{"compound": "rhombohedral Bi", "space_group": "R-3m", "system": "(0001) surface, 19.2 Å film", "method": "DFT (PBEsol)", "theoretical band gap [eV]": 0.00, "experiment": "bulk Bi (R-3m): smallest direct gap 0.01 eV (0 K, L-point gap of a semimetal, indirect band overlap)"}